AsCl3-adsorbed hydroxylated α-Al2O3 (0001) surface, 15.3 bridging OH groups/nm², molecular adsorption, coverage 0.73 nm⁻² / r2SCAN+rVV10 / deformation energy of the surface: 0.12 eV / deformation energy of the adsorbate: 0.07 eV / interaction energy of the deformed adsorbate and surface: -0.99 eV / nonlocal dispersion term of the adsorption energy: -0.33 eV / zero-point energy change on adsorption: 0.01 eV / highest harmonic wavenumber of the adsorbate: 382 cm-1
benzaldehyde adsorbed on α-cristobalite SiO2(101) with 4.9 single silanols per nm², molecular adsorption, coverage 0.61 nm⁻² / r2SCAN+rVV10 / deformation energy of the surface: 0.30 eV / deformation energy of the adsorbate: 0.03 eV / interaction energy of the deformed adsorbate and surface: -1.23 eV / nonlocal dispersion term of the adsorption energy: -0.32 eV
EtCOOH adsorbed on Si(100)-(2×1), with one Cl on each dimer atom, coverage 0.85 per nm², intact / r2SCAN+rVV10 (remark: at best metastable, as a reacted form is lower in r2SCAN+rVV10) / deformation energy of the surface: 0.00 eV / deformation energy of the adsorbate: 0.00 eV / interaction energy of the deformed adsorbate and surface: -0.31 eV / nonlocal dispersion term of the adsorption energy: -0.18 eV